According to r2SCAN+rVV10, H2O adsorbed on a full inhibitor layer of butylphosphonic acid (bound by BuPO3H2 + OH* → PC4H10O3* + H2O; 3.4 per nm²) on native oxide of molybdenum, modeled as amorphous MoO3 with 4.1 OH per nm² (1.46 nm² surface unit cell) (remark: one patch of a glass that a learned potential made) has a minimum H(molecule)–O(surface) distance of 1.91 Å and a net molecular charge in the adsorbed state (Bader partitioning) of 0.01 e.